Relaxed structures from a DFT study of these cases:
- rutile TiO2 with 1 Mg for Ti and 2 Sb for Ti in 16 formula units; lowest arrangement found, stress-free
- anatase TiO2 with 1 Mg for Ti and 2 Sb for Ti in 16 formula units; lowest arrangement found, stress-free
- α-PbO2-type TiO2 with 1 Mg for Ti and 2 Sb for Ti in 16 formula units; lowest arrangement found, stress-free

They can include metastable forms, forms that only their symmetry keeps from distorting, and reference structures, such as a clean host or a free molecule. Many lattices were held, and may come from another functional. Learned potentials proposed many of the starting structures, and made any amorphous part.

A crystal, started in the rutile structure (MgTi13Sb2O32), loosely relaxed in PBEsol with the lattice free:
{"group": "Cm", "cell": {"a": 11.911, "b": 13.075, "c": 8.829, "beta": 132.41}, "sites": [["Mg", "2a", 0.2481, 0.5, 0.4986], ["O", "2a", 0.015, 0.5, 0.2953], ["O", "2a", 0.0302, 0, 0.3024], ["O", "2a", 0.2167, 0.5, 0.6968], ["O", "2a", 0.2272, 0, 0.6962], ["O", "2a", 0.2781, 0.5, 0.2972], ["O", "2a", 0.2783, 0, 0.3056], ["O", "2a", 0.4766, 0, 0.6989], ["O", "2a", 0.4798, 0.5, 0.703], ["O", "4b", 0.0004, 0.347, 0.4974], ["O", "4b", 0.0005, 0.4028, 0.002], ["O", "4b", 0.0007, 0.0984, 0.9979], ["O", "4b", 0.0008, 0.153, 0.4997], ["O", "4b", 0.0277, 0.2513, 0.8051], ["O", "4b", 0.2217, 0.2484, 0.1929], ["O", "4b", 0.2488, 0.0975, 0.9967], ["O", "4b", 0.2491, 0.4007, 0.002], ["O", "4b", 0.2493, 0.3418, 0.4974], ["O", "4b", 0.2516, 0.1507, 0.5008], ["O", "4b", 0.2781, 0.2509, 0.8053], ["O", "4b", 0.4718, 0.2502, 0.1927], ["Sb", "2a", 0.0026, 0, 0.5022], ["Sb", "2a", 0.3725, 0.5, 0.996], ["Ti", "2a", 0.0021, 0.5, 0.4932], ["Ti", "2a", 0.1218, 0.5, 0.0115], ["Ti", "2a", 0.1296, 0, 0.9907], ["Ti", "2a", 0.2688, 0, 0.5089], ["Ti", "2a", 0.3785, 0, 0.0077], ["Ti", "4b", 0.1233, 0.2553, 0.4989], ["Ti", "4b", 0.2431, 0.2515, 0.999], ["Ti", "4b", 0.3674, 0.2482, 0.4992], ["Ti", "4b", 0.4933, 0.2514, 0.9991]]}

A crystal, started in the rutile structure (MgTi13Sb2O32), loosely relaxed in PBEsol with the lattice free:
{"group": "Cm", "cell": {"a": 11.909, "b": 13.075, "c": 8.823, "beta": 132.38}, "sites": [["Mg", "2a", 0.1286, 0, 0.0025], ["O", "2a", 0.0973, 0, 0.2033], ["O", "2a", 0.0991, 0.5, 0.1976], ["O", "2a", 0.1472, 0.5, 0.804], ["O", "2a", 0.1571, 0, 0.7989], ["O", "2a", 0.3465, 0.5, 0.2016], ["O", "2a", 0.3614, 0, 0.2052], ["O", "2a", 0.3998, 0.5, 0.8043], ["O", "2a", 0.4017, 0, 0.8056], ["O", "4b", 0.0972, 0.2497, 0.6962], ["O", "4b", 0.124, 0.3492, 0.0007], ["O", "4b", 0.1251, 0.0976, 0.4994], ["O", "4b", 0.1259, 0.4007, 0.5066], ["O", "4b", 0.1264, 0.1582, 0.0044], ["O", "4b", 0.1536, 0.2524, 0.3086], ["O", "4b", 0.3476, 0.2486, 0.6961], ["O", "4b", 0.3729, 0.0971, 0.4983], ["O", "4b", 0.374, 0.1528, 0.0013], ["O", "4b", 0.3753, 0.3469, 0.0029], ["O", "4b", 0.3791, 0.4016, 0.5059], ["O", "4b", 0.4036, 0.2499, 0.3085], ["Sb", "2a", 0.2502, 0.5, 0.5022], ["Sb", "2a", 0.3727, 0.5, 0.0024], ["Ti", "2a", 0.0121, 0, 0.5055], ["Ti", "2a", 0.1112, 0.5, 0.9906], ["Ti", "2a", 0.2444, 0, 0.4889], ["Ti", "2a", 0.3644, 0, 0.9948], ["Ti", "2a", 0.4848, 0, 0.4875], ["Ti", "4b", 0.0082, 0.2517, 0.0021], ["Ti", "4b", 0.132, 0.2512, 0.5024], ["Ti", "4b", 0.2527, 0.2446, 0.0026], ["Ti", "4b", 0.3822, 0.2518, 0.5027]]}

A crystal, started in the rutile structure (MgTi13Sb2O32), loosely relaxed in PBEsol with the lattice free:
{"group": "Cm", "cell": {"a": 11.894, "b": 13.028, "c": 8.831, "beta": 132.28}, "sites": [["Mg", "2a", 0.1217, 0, 0.4988], ["O", "2a", 0.0944, 0, 0.7009], ["O", "2a", 0.0976, 0.5, 0.6955], ["O", "2a", 0.1461, 0.5, 0.3019], ["O", "2a", 0.1492, 0, 0.2967], ["O", "2a", 0.3425, 0.5, 0.6956], ["O", "2a", 0.3511, 0, 0.701], ["O", "2a", 0.3922, 0.5, 0.2967], ["O", "2a", 0.4005, 0, 0.3019], ["O", "4b", 0.0946, 0.2505, 0.1938], ["O", "4b", 0.1211, 0.3488, 0.4974], ["O", "4b", 0.1213, 0.0978, 0.9982], ["O", "4b", 0.1213, 0.4022, 0.9982], ["O", "4b", 0.1214, 0.1578, 0.498], ["O", "4b", 0.1493, 0.2506, 0.8041], ["O", "4b", 0.3445, 0.2496, 0.1937], ["O", "4b", 0.3708, 0.0975, 0.9972], ["O", "4b", 0.3718, 0.1534, 0.4992], ["O", "4b", 0.3721, 0.4026, 0.9998], ["O", "4b", 0.3722, 0.3466, 0.4992], ["O", "4b", 0.399, 0.2506, 0.8042], ["Sb", "2a", 0.3715, 0, 0.4991], ["Sb", "2a", 0.3722, 0.5, 0.4992], ["Ti", "2a", 0.0001, 0, 0.0094], ["Ti", "2a", 0.1215, 0.5, 0.4985], ["Ti", "2a", 0.2392, 0, 0.9881], ["Ti", "2a", 0.2498, 0.5, 0.0092], ["Ti", "2a", 0.4897, 0, 0.9881], ["Ti", "4b", 0.1146, 0.2499, 0.9917], ["Ti", "4b", 0.2367, 0.2484, 0.488], ["Ti", "4b", 0.3639, 0.2499, 0.9903], ["Ti", "4b", 0.4953, 0.2516, 0.4876]]}

A crystal, started in the rutile structure (1 Mg, 32 O, 2 Sb and 13 Ti atoms), loosely relaxed in PBEsol with the lattice free:
48
Lattice="4.6207 4.6204 5.9563 4.6205 4.6206 -5.9563 -4.606 4.6058 -5.9565" pbc="T T T"
O 0.91 8.313 -10.426
O 1.419 10.615 -8.98
O -1.344 7.858 -8.827
Ti -2.274 6.91 -7.518
Sb 2.346 11.53 -7.489
O 0.95 8.321 -7.447
Ti 2.326 6.93 -7.339
O -3.189 6.008 -5.956
O 1.431 6.036 -5.952
O -1.361 7.811 -5.956
O 3.243 7.799 -5.951
Ti 0.102 9.254 -5.998
O 1.419 10.587 -6.013
O 3.273 12.473 -6.015
Ti -0.004 4.607 -5.884
Ti 4.677 9.229 -5.884
Ti -2.276 6.911 -4.617
O 0.873 3.752 -4.474
O -0.88 5.504 -4.474
O 3.723 5.501 -4.471
Ti 2.315 6.939 -4.467
O 0.953 8.332 -4.472
O 5.556 8.329 -4.473
O 3.804 10.082 -4.474
Mg 2.347 11.531 -4.447
O -1.376 3.203 -2.956
Ti 0.062 4.537 -2.974
Ti 4.565 4.612 -2.973
O 1.448 6.021 -2.988
O -1.349 7.825 -3.025
O 3.227 7.814 -2.987
Ti 0.095 9.242 -2.957
Ti 4.617 9.294 -2.973
O 6.051 10.631 -2.955
O 1.415 10.582 -2.873
Ti 2.326 6.929 -1.597
O 0.915 3.715 -1.501
O -0.855 5.493 -1.495
O 3.746 5.533 -1.481
O 0.931 8.302 -1.484
O 5.531 8.34 -1.496
O 3.761 10.118 -1.501
O 1.444 5.994 -0.026
O 3.231 7.84 -0.026
Ti 9.175 9.222 -0.026
O 3.763 5.523 1.486
Sb 2.335 6.919 1.487
O 3.726 5.513 4.463

A crystal, started in the rutile structure (MgTi13Sb2O32), loosely relaxed in PBEsol with the lattice free:
{"group": "Cm", "cell": {"a": 11.922, "b": 13.004, "c": 8.85, "beta": 132.24}, "sites": [["Mg", "2a", 0.2459, 0, 0.4975], ["O", "2a", 0.093, 0, 0.1836], ["O", "2a", 0.0956, 0.5, 0.1971], ["O", "2a", 0.1499, 0, 0.803], ["O", "2a", 0.1532, 0.5, 0.8034], ["O", "2a", 0.3439, 0, 0.1882], ["O", "2a", 0.3468, 0.5, 0.1909], ["O", "2a", 0.4009, 0, 0.8089], ["O", "2a", 0.4014, 0.5, 0.8028], ["O", "4b", 0.0958, 0.2503, 0.6939], ["O", "4b", 0.1132, 0.101, 0.4971], ["O", "4b", 0.1223, 0.1526, 0.9962], ["O", "4b", 0.1241, 0.3466, 0.0002], ["O", "4b", 0.1267, 0.401, 0.4989], ["O", "4b", 0.1501, 0.2476, 0.3027], ["O", "4b", 0.3455, 0.2489, 0.6926], ["O", "4b", 0.3716, 0.4019, 0.4961], ["O", "4b", 0.3736, 0.1529, 0.9981], ["O", "4b", 0.3739, 0.3474, 0.9996], ["O", "4b", 0.378, 0.1006, 0.4988], ["O", "4b", 0.3994, 0.2481, 0.3012], ["Sb", "2a", 0.123, 0.5, 0.9997], ["Sb", "2a", 0.4991, 0, 0.4946], ["Ti", "2a", 0.0017, 0, 0.4919], ["Ti", "2a", 0.12, 0, 0.9958], ["Ti", "2a", 0.2574, 0.5, 0.4922], ["Ti", "2a", 0.3592, 0, 0.9798], ["Ti", "2a", 0.3864, 0.5, 0.0019], ["Ti", "4b", 0.0061, 0.2471, 0.017], ["Ti", "4b", 0.131, 0.2464, 0.5113], ["Ti", "4b", 0.2593, 0.247, 0.0166], ["Ti", "4b", 0.3823, 0.2455, 0.5129]]}

A crystal, started in the rutile structure (1 Mg, 32 O, 2 Sb and 13 Ti atoms), relaxed in PBEsol with the lattice free:
48
Lattice="4.611 4.6137 5.9425 4.6108 4.6153 -5.9437 -4.6233 4.6276 -5.9438" pbc="T T T"
O 0.919 8.321 -10.428
Ti -2.198 6.971 -7.435
Ti 2.189 6.982 -7.423
Ti 2.265 11.438 -7.437
O 0.908 8.328 -7.347
O 1.403 6.028 -5.951
O 3.208 7.828 -5.953
Sb 4.603 4.631 -5.908
Ti 4.581 9.165 -5.944
O 0.874 3.73 -4.461
O -0.914 5.538 -4.463
O 3.663 5.566 -4.484
Ti 2.283 6.864 -4.459
O 0.898 8.339 -4.504
O 5.496 8.357 -4.461
O 3.686 10.142 -4.464
Ti -2.283 6.878 -4.438
Ti 2.358 11.522 -4.439
O -1.421 3.219 -2.97
O 3.15 3.168 -2.988
Ti -0.022 4.544 -2.969
Mg 4.603 4.632 -2.955
O 1.393 6.046 -2.97
O 6.06 6.087 -2.988
O 3.189 7.834 -2.97
Ti 4.587 9.157 -2.97
O 6.006 10.66 -2.971
O 0.892 3.744 -1.493
O -0.931 5.521 -1.492
Ti 2.33 6.838 -1.478
O 0.895 8.345 -1.498
O 5.484 8.339 -1.492
O 3.705 10.16 -1.493
O 3.671 5.555 -1.404
Ti 4.604 4.632 -0.107
O 1.404 1.431 -0.006
O 3.193 3.215 -0.007
O 6.013 6.043 -0.008
O 1.376 6.053 -0.007
O 7.802 7.828 -0.006
O 3.184 7.852 -0.01
Ti 4.58 9.164 -0.001
O 3.683 5.544 1.44
Ti 2.214 6.934 1.486
Sb 4.604 4.629 2.912
O 3.205 3.223 2.965
O 6.004 6.031 2.964
O 3.689 5.54 4.445

A crystal, started in the rutile structure (MgTi13Sb2O32), relaxed in r2SCAN+rVV10 with the lattice free:
{"group": "Cm", "cell": {"a": 11.91, "b": 13.005, "c": 8.829, "beta": 132.41}, "sites": [["Mg", "2a", 0.2508, 0, 0.9985], ["O", "2a", 0.0211, 0, 0.7966], ["O", "2a", 0.023, 0.5, 0.8007], ["O", "2a", 0.2209, 0.5, 0.1965], ["O", "2a", 0.2231, 0, 0.2005], ["O", "2a", 0.2757, 0.5, 0.8022], ["O", "2a", 0.2808, 0, 0.7985], ["O", "2a", 0.4721, 0.5, 0.1949], ["O", "2a", 0.4809, 0, 0.1986], ["O", "4b", 0, 0.4026, 0.4988], ["O", "4b", 0.0268, 0.251, 0.3034], ["O", "4b", 0.2219, 0.2491, 0.6937], ["O", "4b", 0.2481, 0.0979, 0.4964], ["O", "4b", 0.2488, 0.1573, 0.9988], ["O", "4b", 0.2494, 0.3485, 0.9987], ["O", "4b", 0.2505, 0.4021, 0.5011], ["O", "4b", 0.2768, 0.2505, 0.3033], ["O", "4b", 0.472, 0.2494, 0.6935], ["O", "4b", 0.4992, 0.1529, 0.9986], ["O", "4b", 0.4994, 0.3474, 0.9985], ["O", "4b", 0.4999, 0.4026, 0.4986], ["Sb", "2a", 0.0026, 0, 0.9985], ["Sb", "2a", 0.2453, 0.5, 0.9986], ["Ti", "2a", 0.1176, 0.5, 0.4829], ["Ti", "2a", 0.1333, 0, 0.5143], ["Ti", "2a", 0.3711, 0, 0.4909], ["Ti", "2a", 0.3787, 0.5, 0.5063], ["Ti", "2a", 0.491, 0, 0.9984], ["Ti", "4b", 0.002, 0.2499, 0.5025], ["Ti", "4b", 0.129, 0.248, 0.0035], ["Ti", "4b", 0.2514, 0.25, 0.5016], ["Ti", "4b", 0.3764, 0.2419, 0.0032]]}

A crystal, started in the rutile structure (MgTi13Sb2O32), relaxed in LDA with the lattice free:
{"group": "Fmm2", "cell": {"a": 12.921, "b": 12.952, "c": 11.797}, "sites": [["Mg", "4a", 0, 0, 0.7492], ["O", "8c", 0, 0.0989, 0.1267], ["O", "8c", 0, 0.0994, 0.3798], ["O", "8c", 0, 0.1005, 0.6195], ["O", "8c", 0, 0.1015, 0.8775], ["O", "8d", 0.1521, 0, 0.251], ["O", "8d", 0.1526, 0, 0.5008], ["O", "8d", 0.1533, 0, 0.0017], ["O", "8d", 0.157, 0, 0.7524], ["O", "16e", 0.0975, 0.2494, 0.2507], ["O", "16e", 0.098, 0.2484, 0.0015], ["O", "16e", 0.2485, 0.1523, 0.6263], ["O", "16e", 0.2494, 0.1524, 0.3762], ["Sb", "4a", 0, 0, 0.2558], ["Sb", "4a", 0, 0, 0.9975], ["Ti", "4a", 0, 0, 0.5102], ["Ti", "8b", 0.25, 0.25, 0.001], ["Ti", "8b", 0.25, 0.25, 0.251], ["Ti", "8c", 0, 0.243, 0.6254], ["Ti", "8c", 0, 0.2466, 0.8759], ["Ti", "8d", 0.2415, 0, 0.6265], ["Ti", "8d", 0.2482, 0, 0.8743]]}

A crystal, started in the columbite structure (1 Mg, 32 O, 2 Sb and 13 Ti atoms), loosely relaxed in PBEsol with the lattice free:
48
Lattice="4.5602 5.5308 0.0094 4.5617 -5.5321 0.0087 -0.0195 -0.0007 -9.8638" pbc="T T T"
O 3.309 -3.423 -9.459
O 3.489 -0.658 -9.471
O 3.311 2.099 -9.462
O 8.072 -0.646 -9.445
Ti 4.561 -4.551 -8.635
Ti 2.303 -1.825 -8.566
Ti 6.784 -1.762 -8.589
Ti 4.525 0.951 -8.575
O 5.617 -0.609 -7.905
O 5.775 -3.388 -7.786
O 1.025 -0.633 -7.793
O 5.762 2.118 -7.798
O 3.232 -2.162 -7.044
O 3.475 0.722 -7.03
O 8.082 0.651 -6.987
O 3.307 3.445 -7.002
Mg 4.563 -0.925 -6.186
Ti 6.871 1.833 -6.228
Ti 2.27 1.854 -6.189
Ti 4.579 4.537 -6.219
O 1.049 0.664 -5.354
O 5.885 -2.162 -5.261
O 5.65 0.705 -5.33
O 5.799 3.455 -5.305
O 3.34 -3.35 -4.546
O 3.469 -0.605 -4.459
O 8.082 -0.623 -4.532
O 3.352 2.157 -4.534
Sb 4.551 -4.643 -3.673
Ti 6.799 -1.873 -3.739
Ti 2.303 -1.815 -3.709
Sb 4.582 0.881 -3.692
O 5.804 -3.38 -2.822
O 1.036 -0.636 -2.834
O 5.611 -0.641 -2.83
O 5.808 2.156 -2.825
O 3.325 -2.094 -2.065
O 3.516 0.667 -2.016
O 8.06 0.66 -2.005
O 3.327 3.407 -2.031
Ti 4.531 -1.012 -1.158
Ti 6.782 1.818 -1.153
Ti 4.523 4.495 -1.153
Ti 2.299 1.824 -1.149
O 5.805 -2.114 -0.382
O 1.048 0.665 -0.377
O 5.593 0.659 -0.414
O 5.803 3.404 -0.388

A crystal, started in the columbite structure (1 Mg, 32 O, 2 Sb and 13 Ti atoms), loosely relaxed in PBEsol with the lattice free:
48
Lattice="4.5605 5.5331 -0.0085 4.5606 -5.5333 -0.0034 0.0128 0.0046 -9.8561" pbc="T T T"
O 3.281 -3.406 -9.464
O 8.022 -0.627 -9.48
O 3.452 -0.62 -9.446
O 3.328 2.148 -9.405
Ti 4.544 -4.628 -8.715
Sb 6.798 -1.892 -8.626
Ti 2.228 -1.804 -8.587
Ti 4.516 1.02 -8.535
O 5.76 -3.422 -7.777
O 1.009 -0.66 -7.778
O 5.554 -0.62 -7.782
O 5.781 2.136 -7.79
O 3.289 -2.107 -6.997
O 8.042 0.643 -6.997
O 3.481 0.67 -6.99
O 3.308 3.425 -6.964
Ti 6.873 1.78 -6.169
Ti 4.549 -0.995 -6.12
Ti 2.225 1.767 -6.092
Ti 4.526 4.602 -6.128
O 5.782 -2.121 -5.384
O 1.003 0.646 -5.331
O 5.582 0.646 -5.345
O 5.762 3.436 -5.33
O 3.281 -3.415 -4.553
O 3.485 -0.663 -4.559
O 8.045 -0.667 -4.557
O 3.305 2.12 -4.56
Ti 2.236 -1.784 -3.746
Ti 6.874 -1.829 -3.667
Ti 4.58 1.022 -3.743
Ti 4.536 -4.527 -3.649
O 5.73 -3.375 -3.004
O 1.022 -0.631 -2.872
O 5.615 -0.639 -2.912
O 5.792 2.135 -2.882
O 3.547 0.617 -2.181
O 3.286 -2.142 -2.087
O 8.043 0.688 -2.076
O 3.325 3.482 -2.12
Sb 4.507 -0.832 -1.26
Mg 2.235 1.826 -1.293
Ti 4.582 4.577 -1.255
Ti 6.851 1.844 -1.231
O 5.706 -2.145 -0.417
O 0.916 0.585 -0.359
O 5.567 0.664 -0.375
O 5.771 3.421 -0.409

A crystal, started in the columbite structure (1 Mg, 32 O, 2 Sb and 13 Ti atoms), loosely relaxed in PBEsol with the lattice free:
48
Lattice="4.5576 5.525 0.0078 4.5635 -5.5299 0.009 -0.0183 0.0011 -9.8651" pbc="T T T"
O 3.316 -3.385 -9.488
O 8.074 -0.633 -9.46
O 3.329 2.131 -9.477
O 3.458 -0.627 -9.416
Ti 4.568 -4.496 -8.707
Ti 2.298 -1.832 -8.654
Ti 6.807 -1.835 -8.72
Sb 4.563 0.855 -8.626
O 5.794 -3.432 -7.784
O 5.592 -0.668 -7.773
O 1.046 -0.643 -7.84
O 5.796 2.133 -7.769
O 3.311 -2.11 -7.008
O 3.493 0.642 -6.959
O 8.067 0.649 -7.016
O 3.309 3.365 -7.008
Sb 4.547 4.647 -6.177
Ti 4.513 -1.03 -6.086
Ti 6.777 1.8 -6.1
Ti 2.291 1.859 -6.146
O 5.579 0.637 -5.369
O 5.784 -2.134 -5.324
O 1.029 0.645 -5.314
O 5.783 3.371 -5.324
O 3.307 2.09 -4.56
O 3.308 -3.438 -4.543
O 3.488 -0.669 -4.543
O 8.054 -0.648 -4.51
Ti 4.516 0.944 -3.674
Ti 4.527 -4.522 -3.618
Ti 2.262 -1.797 -3.618
Ti 6.79 -1.788 -3.645
O 5.625 -0.616 -2.993
O 5.781 -3.387 -2.854
O 1.01 -0.628 -2.865
O 5.757 2.11 -2.879
O 3.231 -2.169 -2.122
O 8.064 0.648 -2.059
O 3.477 0.713 -2.119
O 3.311 3.443 -2.068
Mg 4.571 -0.931 -1.28
Ti 6.829 1.859 -1.289
Ti 2.282 1.825 -1.24
Ti 4.545 4.554 -1.208
O 5.882 -2.176 -0.352
O 1.037 0.654 -0.418
O 5.647 0.689 -0.402
O 5.79 3.426 -0.387

A crystal, started in the columbite structure (MgTi13Sb2O32), loosely relaxed in PBEsol with the lattice free:
{"group": "C2", "cell": {"a": 9.124, "b": 11.075, "c": 9.847, "beta": 90.1}, "sites": [["Mg", "2b", 0, 0.0856, 0.5], ["O", "4c", 0.1119, 0.5615, 0.6653], ["O", "4c", 0.1127, 0.5607, 0.1631], ["O", "4c", 0.113, 0.9441, 0.9186], ["O", "4c", 0.114, 0.4482, 0.4134], ["O", "4c", 0.1146, 0.4441, 0.9156], ["O", "4c", 0.1153, 0.0629, 0.163], ["O", "4c", 0.117, 0.0588, 0.6772], ["O", "4c", 0.1178, 0.9448, 0.4107], ["O", "4c", 0.1302, 0.8127, 0.6691], ["O", "4c", 0.1319, 0.3099, 0.6686], ["O", "4c", 0.1347, 0.6952, 0.9159], ["O", "4c", 0.135, 0.1938, 0.9166], ["O", "4c", 0.1356, 0.8139, 0.1636], ["O", "4c", 0.1356, 0.6932, 0.4136], ["O", "4c", 0.1368, 0.3132, 0.1632], ["O", "4c", 0.1429, 0.1996, 0.4071], ["Sb", "4c", 0.25, 0.332, 0.4996], ["Ti", "2a", 0, 0.0904, 0], ["Ti", "2a", 0, 0.5927, 0], ["Ti", "2b", 0, 0.585, 0.5], ["Ti", "4c", 0.003, 0.4156, 0.2423], ["Ti", "4c", 0.0046, 0.9186, 0.2493], ["Ti", "4c", 0.2436, 0.159, 0.7552], ["Ti", "4c", 0.2453, 0.8418, 0.0009], ["Ti", "4c", 0.2496, 0.6622, 0.7519]]}

A crystal, started in the columbite structure (1 Mg, 32 O, 2 Sb and 13 Ti atoms), loosely relaxed in PBEsol with the lattice free:
48
Lattice="4.5728 5.5441 -0.0043 4.5503 -5.5255 -0.0047 0.0098 -0.0004 -9.8496" pbc="T T T"
O 3.315 -3.378 -9.466
O 3.52 -0.657 -9.469
O 8.173 -0.574 -9.544
O 3.398 2.096 -9.449
Ti 2.318 -1.829 -8.654
Sb 4.549 -4.652 -8.604
Mg 6.873 -1.816 -8.58
Ti 4.633 0.939 -8.587
O 1.049 -0.67 -7.762
O 5.812 2.138 -7.781
O 5.778 -3.411 -7.745
O 5.529 -0.574 -7.746
O 3.309 -2.114 -7.013
O 8.045 0.643 -6.958
O 3.506 0.665 -6.97
O 3.37 3.389 -6.849
Ti 4.548 -0.921 -6.25
Ti 2.276 1.808 -6.164
Ti 6.812 1.853 -6.134
Ti 4.545 4.5 -6.11
O 5.775 -2.077 -5.321
O 1.052 0.676 -5.307
O 5.614 0.689 -5.315
O 5.835 3.424 -5.302
O 3.323 -3.405 -4.528
O 3.52 -0.63 -4.521
O 8.085 -0.616 -4.519
O 3.315 2.125 -4.49
Ti 6.769 -1.734 -3.794
Ti 4.552 -4.567 -3.733
Ti 2.342 -1.764 -3.687
Ti 4.55 0.992 -3.736
O 5.793 -3.397 -2.903
O 1.064 -0.633 -2.862
O 5.6 -0.644 -2.867
O 5.804 2.111 -2.862
O 3.324 -2.107 -2.075
O 3.532 0.636 -2.087
O 8.098 0.68 -2.096
O 3.344 3.432 -2.106
Ti 6.824 1.777 -1.293
Ti 4.604 4.556 -1.276
Ti 4.551 -0.954 -1.224
Sb 2.322 1.925 -1.232
O 5.758 -2.129 -0.461
O 1.098 0.617 -0.415
O 5.624 0.65 -0.4
O 5.832 3.423 -0.426

A crystal, started in the columbite structure (MgTi13Sb2O32), relaxed in PBEsol with the lattice free:
{"group": "C2", "cell": {"a": 9.126, "b": 11.062, "c": 9.849, "beta": 90.21}, "sites": [["Mg", "2b", 0, 0.4124, 0.5], ["O", "4c", 0.1122, 0.9423, 0.666], ["O", "4c", 0.1128, 0.0589, 0.4154], ["O", "4c", 0.1132, 0.9411, 0.1644], ["O", "4c", 0.1144, 0.0598, 0.915], ["O", "4c", 0.1146, 0.5581, 0.9197], ["O", "4c", 0.1158, 0.4403, 0.162], ["O", "4c", 0.1188, 0.4431, 0.6735], ["O", "4c", 0.1207, 0.5617, 0.416], ["O", "4c", 0.133, 0.6935, 0.6657], ["O", "4c", 0.1332, 0.1924, 0.6648], ["O", "4c", 0.1349, 0.8076, 0.9161], ["O", "4c", 0.135, 0.1896, 0.1634], ["O", "4c", 0.135, 0.8114, 0.4137], ["O", "4c", 0.1368, 0.3073, 0.9157], ["O", "4c", 0.1372, 0.6936, 0.1638], ["O", "4c", 0.1466, 0.3031, 0.4095], ["Sb", "4c", 0.0025, 0.5783, 0.2506], ["Ti", "2a", 0, 0.4022, 0], ["Ti", "2a", 0, 0.9082, 0], ["Ti", "2b", 0, 0.9146, 0.5], ["Ti", "4c", 0.0021, 0.0873, 0.751], ["Ti", "4c", 0.2417, 0.166, 0.4992], ["Ti", "4c", 0.2447, 0.8384, 0.252], ["Ti", "4c", 0.2459, 0.8327, 0.743], ["Ti", "4c", 0.2463, 0.1635, 0.0017]]}

A crystal, started in the columbite structure (MgTi13Sb2O32), loosely relaxed in r2SCAN+rVV10 with the lattice free:
{"group": "C2", "cell": {"a": 9.109, "b": 11.052, "c": 9.852, "beta": 90.18}, "sites": [["Mg", "2b", 0, 0.4129, 0.5], ["O", "4c", 0.1128, 0.9425, 0.6658], ["O", "4c", 0.1134, 0.0585, 0.4151], ["O", "4c", 0.1138, 0.9414, 0.1644], ["O", "4c", 0.1144, 0.5582, 0.9185], ["O", "4c", 0.1149, 0.0594, 0.915], ["O", "4c", 0.1157, 0.4411, 0.1625], ["O", "4c", 0.1185, 0.4436, 0.673], ["O", "4c", 0.1203, 0.5613, 0.4155], ["O", "4c", 0.1324, 0.6933, 0.6657], ["O", "4c", 0.1331, 0.1927, 0.6648], ["O", "4c", 0.1348, 0.8073, 0.9161], ["O", "4c", 0.1348, 0.19, 0.1632], ["O", "4c", 0.1349, 0.8109, 0.4138], ["O", "4c", 0.1361, 0.6932, 0.1641], ["O", "4c", 0.1363, 0.3072, 0.9155], ["O", "4c", 0.1454, 0.3031, 0.4096], ["Sb", "4c", 0.0024, 0.5782, 0.251], ["Ti", "2a", 0, 0.403, 0], ["Ti", "2a", 0, 0.9083, 0], ["Ti", "2b", 0, 0.9145, 0.5], ["Ti", "4c", 0.002, 0.0872, 0.7512], ["Ti", "4c", 0.2421, 0.1657, 0.4994], ["Ti", "4c", 0.2454, 0.8386, 0.2523], ["Ti", "4c", 0.2467, 0.8327, 0.7426], ["Ti", "4c", 0.247, 0.1636, 0.0015]]}

A crystal, started in the columbite structure (MgTi13Sb2O32), loosely relaxed in LDA with the lattice free:
{"group": "C2", "cell": {"a": 9.052, "b": 10.957, "c": 9.775, "beta": 90.21}, "sites": [["Mg", "2b", 0, 0.4128, 0.5], ["O", "4c", 0.1123, 0.9424, 0.6661], ["O", "4c", 0.1127, 0.0585, 0.4155], ["O", "4c", 0.1132, 0.9414, 0.1647], ["O", "4c", 0.1142, 0.0593, 0.9154], ["O", "4c", 0.1145, 0.5578, 0.9198], ["O", "4c", 0.1161, 0.4405, 0.1618], ["O", "4c", 0.1186, 0.443, 0.6731], ["O", "4c", 0.1208, 0.5613, 0.4165], ["O", "4c", 0.1334, 0.6938, 0.6655], ["O", "4c", 0.1336, 0.1926, 0.6653], ["O", "4c", 0.1349, 0.8106, 0.414], ["O", "4c", 0.1349, 0.1901, 0.1635], ["O", "4c", 0.1351, 0.8073, 0.916], ["O", "4c", 0.1369, 0.6938, 0.1638], ["O", "4c", 0.137, 0.3071, 0.9154], ["O", "4c", 0.1455, 0.3034, 0.4098], ["Sb", "4c", 0.0024, 0.5784, 0.2509], ["Ti", "2a", 0, 0.4027, 0], ["Ti", "2a", 0, 0.9093, 0], ["Ti", "2b", 0, 0.9151, 0.5], ["Ti", "4c", 0.0019, 0.0865, 0.7509], ["Ti", "4c", 0.2419, 0.1666, 0.4994], ["Ti", "4c", 0.2452, 0.8377, 0.2523], ["Ti", "4c", 0.2466, 0.1641, 0.0018], ["Ti", "4c", 0.2466, 0.8326, 0.7434]]}
